Simulation summary

Task: estimate the r²SCAN+rVV10 result for the (110) facet of SbF₅ (antimony pentafluoride) in C2/c (F termination above F, F, F and F).
Answer: perpendicular relaxation of the outermost fluorine atoms away from the slab's central plane 0.03 Å

Task: estimate the r²SCAN result for the SrPdF₄(112) surface in I4/mcm (F termination above 2 F).
Answer: perpendicular relaxation of the outermost fluorine atoms away from the slab's central plane -0.10 Å

Task: estimate the r²SCAN result for the RuPdAl₂(110) surface in P4/mmm (RuPdAl₂ termination above RuPdAl₂).
Answer: perpendicular relaxation of the outermost ruthenium atoms away from the slab's central plane -0.02 Å, perpendicular relaxation of the outermost palladium atoms away from the slab's central plane -0.10 Å and perpendicular relaxation of the outermost aluminum atoms away from the slab's central plane -0.01 Å

Task: estimate the r²SCAN result for the HfAu₄Zn(001) surface in C2/m (half a layer of Zn termination above Au).
Answer: perpendicular relaxation of the outermost zinc atoms away from the slab's central plane -0.45 Å

Task: estimate the r²SCAN result for the Na₃VOS₃(100) surface in Cmc2₁ (Na termination above S).
Answer: perpendicular relaxation of the outermost sodium atoms away from the slab's central plane -0.23 Å

Q: What does r²SCAN give for the Zr₃TaC₄(110) surface in Pm-3m (half a layer of Zr₂C₂ termination above ZrTaC₂)?
A: The perpendicular relaxation of the outermost zirconium atoms away from the slab's central plane is -0.18 Å and the perpendicular relaxation of the outermost carbon atoms away from the slab's central plane is -0.23 Å.

Task: estimate the r²SCAN+rVV10 result for the SrHfSb₂(10-11) surface in R-3m (half a layer of Sr termination above Sb).
Answer: perpendicular relaxation of the outermost strontium atoms away from the slab's central plane -0.05 Å

Q: What does r²SCAN give for the CsNbB₂O₆(110) surface in Pmn2₁ (half a layer of O termination above B, half a layer of O and O)?
A: The perpendicular relaxation of the outermost oxygen atoms away from the slab's central plane is 0.66 Å.

Q: What does r²SCAN give for the MnCo₂(021) surface in Cmcm (Mn termination above Co)?
A: The perpendicular relaxation of the outermost manganese atoms away from the slab's central plane is 0.04 Å.

Q: What does r²SCAN give for the (11-20) facet of Li₈SiO₆ (octalithium silicate) in P6₃cm (O termination above 3 Li (out of Li₃O) and Li₂O₂)?
A: The perpendicular relaxation of the outermost oxygen atoms away from the slab's central plane is -0.01 Å.

Task: estimate the r²SCAN result for the Sc₂SeS₂(010) surface in Immm (Sc₂SeS₂ termination above Sc₂SeS₂).
Answer: perpendicular relaxation of the outermost scandium atoms away from the slab's central plane -0.16 Å, perpendicular relaxation of the outermost selenium atoms away from the slab's central plane 0.41 Å and perpendicular relaxation of the outermost sulfur atoms away from the slab's central plane 0.04 Å

Task: estimate the r²SCAN result for the Ta₃SiN₄(211) surface in Pm-3m (half a layer of Ta₂N₂ termination above TaSiN₂).
Answer: perpendicular relaxation of the outermost tantalum atoms away from the slab's central plane -0.38 Å and perpendicular relaxation of the outermost nitrogen atoms away from the slab's central plane -0.39 Å

Q: What does r²SCAN+U give for the SrTi₄O₈(001) surface in C2/m (half a layer of Sr termination above 4 O) (remark: The ionisation energy lies outside the usual range, so it may be wrong)?
A: The perpendicular relaxation of the outermost strontium atoms away from the slab's central plane is -0.36 Å.

Task: estimate the r²SCAN result for the BaAl₄Sb₂O₁₂(101) surface in I4/m (Al termination above 2 O).
Answer: perpendicular relaxation of the outermost aluminum atoms away from the slab's central plane -0.75 Å

Q: What does r²SCAN give for the bcc barium(100) surface (half a layer of Ba termination above Ba)?
A: The perpendicular relaxation of the outermost barium atoms away from the slab's central plane is 0.00 Å.

Task: estimate the r²SCAN result for the (210) facet of baryte (barium sulfate) (O termination above O and BaSO₂).
Answer: perpendicular relaxation of the outermost oxygen atoms away from the slab's central plane 0.08 Å

Task: estimate the r²SCAN result for the CaPtSi(100) surface in Pnma (half a layer of Ca termination above half a layer of Ca and Si).
Answer: perpendicular relaxation of the outermost calcium atoms away from the slab's central plane -0.17 Å

Task: estimate the r²SCAN result for the Nb₃Se₄(11-20) surface in P6₃/m (half a layer of Se termination above Nb).
Answer: perpendicular relaxation of the outermost selenium atoms away from the slab's central plane 0.12 Å

Task: estimate the r²SCAN+U+rVV10 result for the (111) surface of CoAuF6 in P-1 (ending in F (out of CoAuF2) over half a plane of F, half a plane of F, CoAuF (out of CoAuF2) and 2 F).
Answer: perpendicular relaxation of the outermost fluorine atoms away from the slab's central plane -0.03 Å

Task: estimate the r²SCAN result for the PuMoB₄(100) surface in Pbam (B termination above PuMoB₂).
Answer: perpendicular relaxation of the outermost boron atoms away from the slab's central plane -0.47 Å

Q: What does r²SCAN+rVV10 give for the AlH₂P₃O₁₀·2H₂O(100) surface in P2/c (H termination above half a layer of O, H, H, half a layer of O and P)?
A: The perpendicular relaxation of the outermost hydrogen atoms away from the slab's central plane is -0.75 Å.

Q: What does r²SCAN+rVV10 give for the C₁₂H₁₂F₄O₈Zn(101) surface in P-1 (H (out of HF) termination above H, half a layer of H₂C₂O₂, F (out of HF) and H₂CF)?
A: The perpendicular relaxation of the outermost hydrogen atoms away from the slab's central plane is 0.00 Å.

Q: What does r²SCAN+rVV10 give for the (0001) facet of Ca₃As₂ (calcium arsenide) in P-3m1 (Ca termination above As)?
A: The perpendicular relaxation of the outermost calcium atoms away from the slab's central plane is -0.05 Å.

Q: What does r²SCAN give for the RbCuO(001) surface in I4/mmm (RbCuO termination above RbCuO)?
A: The perpendicular relaxation of the outermost oxygen atoms away from the slab's central plane is -0.09 Å, the perpendicular relaxation of the outermost rubidium atoms away from the slab's central plane is -0.02 Å and the perpendicular relaxation of the outermost copper atoms away from the slab's central plane is -0.06 Å.